DD-r2SCAN run on alpha-quartz silica, H_i–P_Si complex, M_tot = 1 μ_B at q = -1, M_tot = 0 μ_B at q = -2, metastable state at q = -1 (remark: one charge is never the lowest (negative U); the pair isn't bound at some charges; such values missed their lab check) finished: vertical emission energy if radiative (electron capture at charge -1) = 1.82 eV, vertical photoionization energy (electron release from charge -2) = 5.61 eV, vertical emission energy if radiative (hole capture at charge -2) = 4.97 eV, vertical photoionization energy (hole release from charge -1) = 8.76 eV
HSE06 on r2SCAN geometries run on In-Ga-Zn oxide (amorphous, 4:1:1 metal atomic ratio), H atom (neighbours In at 1.77 Å (which has 5 O); nearest O at 2.64 and 2.72 Å) at an O vacancy holding one H (charge -1; as H on metal; the missing O was bonded to 2 In, 1 Ga and 1 Zn; nearest metals Zn at 2.0 Å, In at 2.2 Å, In at 2.3 Å, Ga at 2.5 Å and Ga at 3.3 Å) (remark: such values missed their lab check, which had only other elements; a learned potential made the glass; it may ionize in a larger cell; metals trap two of the electrons, and in HSE06 such forms are almost never as stable as charge +1) finished: quadrupole coupling C_Q of ²H = 0.057 MHz, field-gradient asymmetry η = 0.01
RPBE on r2SCAN geometries run on Ni3Si (trinickel silicide) (Pm-3m), vacancy-mediated migration of copper, substitutional on the Ni site, paired with V_Ni (remark: the same calculation in r2SCAN missed its lab check; an upper bound) finished: activation energy of diffusion at a fixed vacancy concentration = 0.84 eV
DFT (r2SCAN) run on m-hafnia, Nb_Hf center, ground-state structure at each charge state q (remark: not checked against measurements) finished: lowest principal value of the elastic dipole (positive if it expands the crystal) (charge +1, Fermi level at the valence band top) = -7.7 eV, middle principal value of the elastic dipole (positive if it expands the crystal) (charge +1, Fermi level at the valence band top) = -3.8 eV, highest principal value of the elastic dipole (positive if it expands the crystal) (charge +1, Fermi level at the valence band top) = -2.3 eV
LC-ωPBE-D3(BJ)/SMD//B3LYP-D4 run on reaction of Si(SiH3)3-SiH3 (a silicon cluster model) with H3O⁺ in water that hydrolyzes the Si–Si bond, with 3 extra water molecules treated explicitly, 1 mol L⁻¹ etchant, via a dissociative pathway (remark: this method missed its lab check; probably too high, as the hydronium must stay beside the bond) finished: Gibbs energy barrier at 25 °C (largest rise from the reactants or any minimum reached first) = 216.9 kJ/mol, log10 of the Eyring rate per bond in s⁻¹ (25 °C, 1 mol/L of etchant) = -25.2
harmonic transition-state theory on RPBE//rev-vdW-DF2 run on dissociation of adsorbed CH3OH into adsorbed CH3O and H on Cl-precovered Rh(211) (5.6 Cl atoms per nm²), 1.07 nm² of surface per periodic cell finished: log10 of the forward rate constant in s⁻¹ (200 °C) = 3.0, log10 of the forward rate constant in s⁻¹ (300 °C) = 4.7, log10 of the forward rate constant in s⁻¹ (400 °C) = 5.9, log10 of the backward rate constant in s⁻¹ (300 °C, per site at unit coverages) = 7.5
rev-vdW-DF2//r2SCAN+rVV10 run on otherwise H-terminated (110) face of diamond, reaction SiH3* → SiH2* + H* (decomposition of an adsorbed fragment; the group's H moves to a surface C atom that is bonded to its site) at two bonded surface atoms (C-SiH3 and bare C), calculated in a cell of 1.07 square nanometers (remark: r2SCAN+rVV10 missed its lab check on barriers; the reference surface relaxed to a lower form) finished: activation barrier = 0.88 eV, reverse barrier = 1.05 eV
DFT (r2SCAN) run on Ir (iridium) (Fm-3m), cleavage fracture on a (111) plane decorated with Nb_Ir substitutional defects, niobium sheet concentration 3.91/nm², equivalent to 1 in every 4 primitive planar cells, neutral supercell, split at an interlayer distance of 2.22 Å finished: rigid separation energy (rigidly separated, far apart) = 5.357 J/m²
DFT (r2SCAN) run on interstitial O in amorphous In-Ga-Zn oxide (In:Ga:Zn = 10:1:1), mean over sites, Fermi level at the conduction band minimum, against ½O2 (remark: a learned potential made the glass; not checked against measurements, and a related check on crystals missed) finished: formation energy (charge -2) = -0.22 eV
HISS + one-dimensional multiphonon theory with HSE06 coupling run on zinc-blende GaP (F-43m), Rh on Ga's site, net spin 2 μB at charge 0 and 3 μB at charge -1, in a metastable form at charge 0 (remark: from an extrapolated curve; other routes probably dominate; such values missed their lab check badly, and real capture can be far faster) finished: direct multiphonon capture cross-section at 300 K (hole capture at charge -1) = 3.2e-21 cm²
r2SCAN on HSE06 geometries run on alpha-aluminum oxide, Ge_Al–F_O complex, charge +1, spin 1/2, about C1 symmetry, nucleus: Al with 6 O at 1.86 to 1.97 Å, 3.55 Å from the atom with the most spin (remark: this charge is never the stable one) finished: quadrupole coupling eQVzz/h of ²⁷Al = 1.96 MHz, net spin on the atom (in its Voronoi cell) = 0.003 electrons
ωB97M-V//ωB97X-D3(BJ) run on abstraction RuF5(g) + CH3(g) → RuF4(g) + CH3F(g) (remark: this method missed its lab check on transition metals' reaction enthalpies) finished: reaction enthalpy at 298 K = -229.3 kJ/mol, Gibbs energy of reaction at 100 °C and 1 bar = -232.7 kJ/mol, Gibbs energy of reaction at 200 °C and 1 bar = -232.8 kJ/mol, Gibbs energy of reaction at 300 °C and 1 bar = -232.6 kJ/mol, Gibbs energy of reaction at 400 °C and 1 bar = -232.1 kJ/mol
r2SCAN+rVV10 run on clean monoclinic ZrO2(-111) substrate after CF3COOH adsorption, 0.75 intact molecules per nm² (remark: at best metastable, as a reacted form is lower in r2SCAN+rVV10; a bond of the surface opens) finished: net Bader charge on the adsorbate = -0.17 e, vacuum level shift on adsorption = 0.45 eV
DFT (r2SCAN) run on ordered Hf0.5Zr0.5O2 (Pc), S_O center, O site, CN = 2 Hf + 1 Zr, ⟨d⟩ = 2.11 Å, M = 0 μB (q = +4) and 1 μB (q = +3), metastable geometry for q = +4 (remark: it has rearranged away from the named sites; one charge is never the lowest (negative U); from an extrapolated curve; such barriers missed their lab check, and real ones can be far lower) finished: Marcus capture barrier (electron capture at charge +4) = 0.37 eV
r2SCAN ΔSCF on r2SCAN+rVV10 geometries run on bare β-Ga2O3(010), surface O atom (bonded to Ga, and to C of the adsorbate; 0.1 Å below the adsorbate-free surface's top heavy atom) beside reacted hexafluorobutadiene (split into F (on Ga) and C4F5 (on Ga and O)), coverage 0.73 per nm² (remark: its lab check passed, but had no case like this; the surface is metastable, as it has a lower form; other products may be lower) finished: core-level O 1s binding energy (from the vacuum level of the adsorbate-free surface, calibrated to one measured line) = 538.63 eV, core-level O 1s binding-energy shift (relative to the substrate's own line) = 2.29 eV, initial-state part of the O 1s shift (relative to the substrate's own line) = 1.63 eV, final-state (screening) part of the O 1s shift (relative to the substrate's own line) = 0.66 eV
hybrid DFT (HSE06) run on antiferrodistortive STO, Cr_Ti center, charge 0, spin 1, about C1 symmetry, nucleus: O with 1 Ti at 1.90 Å, 1 Cr at 1.99 Å and 3 Sr at 2.68 to 2.77 Å, 1.99 Å from the atom with the most spin (remark: some of the distortion may be the host's own) finished: net p spin on the atom (in its PAW sphere) = -0.008 electrons
r2SCAN ΔSCF on r2SCAN+rVV10 geometries run on clean 4H-SiC(11-20) surface, C atom (in CH3; bonded to 3 H, and to Si of the surface) of reacted GaMe3 (split into C2H6Ga (on C) and CH3 (on Si)), coverage 0.93 × 10¹⁴ cm⁻² (remark: its lab check passed, but had no case like this; other products may be lower) finished: core-level C 1s binding energy (from the vacuum level of the adsorbate-free surface, calibrated to one measured line) = 288.71 eV, core-level C 1s binding-energy shift (relative to the substrate's own line) = 0.90 eV, initial-state part of the C 1s shift (relative to the substrate's own line) = -0.38 eV, final-state (screening) part of the C 1s shift (relative to the substrate's own line) = 1.28 eV
r2SCAN on HSE06 geometries run on zircon (ZrSiO4), N_O center, charge +2, spin 1/2, about C1 symmetry, nucleus: Zr with 7 O at 2.02 to 2.45 Å and 1 N at 2.21 Å, 2.21 Å from the atom with the most spin (remark: a lower, rearranged state exists; the isotropic part is numerically unsure by about 3 MHz; the isotropic part lacks core polarization; in a test radical the isotropic part was over 25% off the all-electron value) finished: isotropic ⁹¹Zr hyperfine coupling a = 6.88 MHz
PBEsol ΔSCF on r2SCAN+rVV10 geometries run on clean (100) surface of germanium with p(2×2) ordering of buckled dimers, O atom (bonded to H and C) of intact adsorbed CF3COOH, coverage 0.78 × 10¹⁴ cm⁻² (remark: not checked against measurements) finished: core-level O 1s binding-energy shift (relative to O bonded to H and C in gaseous CF3COOH) = -3.90 eV
HSE06 on r2SCAN geometries run on amorphous indium-gallium oxide (1:5 In:Ga), O atom (bonded to 1 In and 2 Ga; 3.42 Å from the defect) at interstitial H (charge -1; as H on metal; nearest metals Ga at 1.5 Å, In at 2.3 Å, Ga at 2.3 Å, Ga at 3.5 Å and Ga at 3.5 Å) (remark: such values missed their lab check; a learned potential made the glass; usually not the lowest form at this charge; includes a lasting rearrangement of the glass) finished: quadrupole coupling C_Q of ¹⁷O = 5.53 MHz
(RPA+rSE)@PBEsol//r2SCAN+rVV10 run on hydroxyl-terminated MgO(111) slab with 13.1 bridging OH per nm², modified by substituting F for 13.1 OH per nm², reaction OH(surface) + HF(g) → F(surface) + H2O(g), simulation cell with a 0.92 nm² cross-section parallel to the surface (remark: not checked against measurements) finished: mean reaction energy (from zero up to this coverage) = -0.69 eV
DFT (r2SCAN) run on Mg on Ga's site with added H near the interface of Si3N4 on the polar faces of GaN, 3.2 Å into the GaN from interface 1, the Ga face, (0001), of GaN against Si3N4 (remark: one site in one model; its depth differs with its charge; not checked against measurements) finished: binding energy (positive if bound) relative to a free H atom (Fermi level at the VBM of GaN) = 4.73 eV, binding energy (positive if bound) relative to a free H atom (Fermi level at mid-gap of GaN) = 3.55 eV, binding energy (positive if bound) relative to a free H atom (Fermi level at the CBM of GaN) = 2.36 eV
r2SCAN+rVV10 run on bilayer of ZrSSe (S-Zr-Se from the bottom) on GaSe sliding from AbbA BaC to AbbA CbA stacking, stacking sequence read from the bottom up, capital letters denote anions, lattice-matched by strain (remark: not checked against measurements) finished: lattice constant = 3.742 Å, biaxial strain of the GaSe layer = -0.22 %, biaxial strain of the ZrSSe (S-Zr-Se from the bottom) layer = 0.25 %, magnitude of the electrostatic potential step across a lone ZrSSe layer on this lattice = 0.076 V, change in the electrostatic potential step (vacuum above minus below) = 15.2 mV, switchable 2D polarization (half the magnitude of the change in the vertical dipole per area) = 0.067 pC/m
RPBE//r2SCAN+rVV10 run on reconstructed clean C54-TiSi2(001) after adsorption of 5.1 O per nm², removal of one surface atom as SiO(g), simulation cell with a 1.57 nm² cross-section parallel to the surface (remark: not checked against measurements; a rebuilt layer, which a real surface needn't reach; an upper bound) finished: removal energy (at the easiest site found, with any ligands taken from the surface) = 3.20 eV